Computed values

At the DFT (PBEsol) level, a neutral rubidium monovacancy (site 1 of 3) in Rb3BiF6 (R3) (30 atoms per supercell, pure elements as reference) shows a defect formation energy of 4.53 eV.

According to DFT-LDA, a neutral copper monovacancy (next to 2 Al, 4 Cu and 5 Pt) in Pt4Cu3Al3 (P1) (30 atoms per supercell, pure elements as reference) (remark: doubtful: it includes the strain energy of another functional's geometry) has a defect formation energy of 1.47 eV.

At the DFT (PBEsol) level, a neutral strontium monovacancy (13-fold site) in Sr6AgIn (C2/m) (32 atoms per supercell, pure elements as reference) shows a defect formation energy of 1.64 eV.

According to DFT (PBEsol), a neutral silicon monovacancy in Pt5AgSi (P4/mmm) (28 atoms per supercell, pure elements as reference) has a defect formation energy of 3.85 eV.

At the rev-vdW-DF2 level, neutral hydrogen in an interstitial position in SrCdSbBr (R-3m) (32 atoms per supercell, pure elements as reference) shows a defect formation energy of 1.17 eV.

According to r2SCAN meta-GGA, a neutral Cu vacancy in CsCuS (Cmcm) (36-atom cell, from the pure elements) has a defect formation energy of 1.12 eV.

At the DFT (PBEsol) level, a neutral copper monovacancy in Nb5Pt4Cu (P4/mmm) (40 atoms per supercell, pure elements as reference) (remark: doubtful) shows a defect formation energy of 2.31 eV.

At the HSE06 hybrid DFT level, a neutral I-on-Mo antisite in Mo3Se3I (R-3) (28-atom cell, from the pure elements) (remark: doubtful: it includes the strain energy of another functional's geometry) shows a defect formation energy of 4.51 eV.

At the mBEEF level, a neutral arsenic antisite on the indium site in InGaAl4As6 (P3m1) (48 atoms per supercell, pure elements as reference) (remark: doubtful: it includes the strain energy of another functional's geometry) shows a defect formation energy of 1.49 eV.

At the DFT (PBEsol) level, a neutral cadmium monovacancy (site 1 of 5) in Cd5ZnS3Se3 (Pm) (24 atoms per supercell, pure elements as reference) shows a defect formation energy of 3.53 eV.

At the DFT-LDA level, a neutral sulfur monovacancy (site 6 of 8) in HfTi2SnS8 (P3m1) (36 atoms per supercell, pure elements as reference) (remark: doubtful: it includes the strain energy of another functional's geometry) shows a defect formation energy of 1.77 eV.

At the optB88-vdW level, a neutral B interstitial in Ca3Ir4Ge4 (I-43m) (33-atom cell, from the pure elements) (remark: doubtful: it includes the strain energy of another functional's geometry) shows a defect formation energy of 0.73 eV.

According to DFT (PBEsol), a neutral Sr vacancy (10-fold site) in Sr2ZnAsBi (Cmc21) (30-atom cell, from the pure elements) (remark: doubtful) has a defect formation energy of 3.65 eV.

According to HSE06 hybrid DFT, a neutral gallium monovacancy in Zr5Ga2Sb (Fmmm) (32 atoms per supercell, pure elements as reference) (remark: doubtful: it includes the strain energy of another functional's geometry) has a defect formation energy of 2.98 eV.

At the DFT (PBEsol) level, neutral hydrogen in an interstitial position in MgRhCu2 (P4/mmm) (32 atoms per supercell, pure elements as reference) shows a defect formation energy of -0.54 eV.

At the r2SCAN meta-GGA level, a neutral palladium self-interstitial in La2PdSb2 (P6_3mc) (40 atoms per supercell, pure elements as reference) (remark: doubtful: it includes the strain energy of another functional's geometry) shows a defect formation energy of -0.14 eV.

At the r2SCAN meta-GGA level, a neutral Mg vacancy (14-fold site) in Mg3ZrPd4 (P4/mmm) (32-atom cell, from the pure elements) shows a defect formation energy of 2.19 eV.

At the HSE06 hybrid DFT level, a neutral indium monovacancy (site 6 of 6) in In6N3PAs2 (Cm) (36 atoms per supercell, pure elements as reference) (remark: doubtful: it includes the strain energy of another functional's geometry) shows a defect formation energy of 3.02 eV.

At the DFT (PBEsol) level, a neutral zirconium monovacancy in Ra2ZrO4 (I4/mmm) (35 atoms per supercell, pure elements as reference) shows a defect formation energy of 15.51 eV.

At the vdW-DF-C09 level, a neutral Sc-on-Zr antisite in Sc3ZrSn2 (P-4m2) (24-atom cell, from the pure elements) (remark: doubtful: it includes the strain energy of another functional's geometry) shows a defect formation energy of -0.20 eV.

At the BEEF-vdW level, a neutral sulfur monovacancy (site 1 of 3) in Ti2Pt2S3Se5 (Pm) (24 atoms per supercell, pure elements as reference) (remark: doubtful: it includes the strain energy of another functional's geometry) shows a defect formation energy of 2.75 eV.

At the DFT (PBEsol) level, a neutral carbon monovacancy (next to 4 Ta and 1 Ti) in Ta3TiC3Si (Cm) (24 atoms per supercell, pure elements as reference) shows a defect formation energy of 1.73 eV.

According to DFT (PBEsol), a neutral O vacancy (site 7 of 8) in Mg7ZnO8 (Cm) (32-atom cell, from the pure elements) has a defect formation energy of 6.11 eV.

At the r2SCAN meta-GGA level, a neutral Se vacancy (site 2 of 5) in CdZn5SSe5 (P3m1) (36-atom cell, from the pure elements) shows a defect formation energy of 3.97 eV.